{"compound": "gas-phase TS for protolytic formation of Ti(CH3O)4 from Ti(CH3O)3F and CH3OH with release of HF", "system": "singlet path", "method": "ωB97X-D3(BJ)", "breaking titanium–fluorine bond distance [Å]": 2.28, "Ti–F Mayer BO (bond being broken)": 0.36, "breaking hydrogen–oxygen bond distance [Å]": 1.23, "H–O Mayer BO (bond being broken)": 0.42, "length of the forming Ti–O bond [Å]": 1.97, "Mayer bond order of the incipient Ti···O bond": 0.62}